Calculated properties

| Formula | Space group | System | Theory | Remark | Result |
|---|---|---|---|---|---|
| LaBiAl2O6 | Imm2 | -1.5% uniaxial strain along [100] | HSE06 | - | longest Bi–X distance (X = first-shell neighbor) 3.040 Å; mean transverse strain ε_trans 0.295 % |
| TiNiGe | P-62m | - | r2SCAN | - | E_f -0.67 eV per atom |
| Pb3SnS4 | R-3m | +2.4% biaxial strain in the (0001) plane | r2SCAN | doubtful: the gap is so narrow that the bands may be crossed or inverted | calculated energy band gap 0.13 eV |
| strontium aluminum niobate (Sr2AlNbO6) | Fm-3m | +4.5% uniaxial strain along [111], other dimensions held | HSE06 | - | calculated Eg (direct) 4.309 eV |
| K2Ca2SbAs | P4mm | - | PBEsol | - | electron band mass 0.24 m_e |
| CsCdSbCl6 | P312 | - | PET-OMat-S (machine-learned potential) | - | bulk modulus 13 GPa |
| Mg2La2Pd | I4/mmm | +3% biaxial strain in the (001) plane, other dimensions held | PBEsol | without LO-TO splitting | highest optical phonon frequency at Γ 196 cm⁻¹ |
| ordered GaP0.6Sb0.4 | R3m | - | PBEsol | without LO-TO splitting | highest optical phonon frequency at Γ 354 cm⁻¹ |